compound & symmetry & case & functional & remark & solution energy (Mo-rich, Sb from bulk Sb) [eV] & solution energy (C-rich, Sb from bulk Sb) [eV] \\
\hline
orthorhombic Mo$_{2}$C & Pbcn, no. 60 & substitutional antimony impurity at the molybdenum site (Sb$_\text{Mo}$), element-rich limits at μ$_{i}$ = μ$_{i}$(pure element) or where a vacancy formation energy reaches zero, other compounds neglected & RPBE on r²SCAN geometries & not checked against measurements & 4.00 & 3.72 \\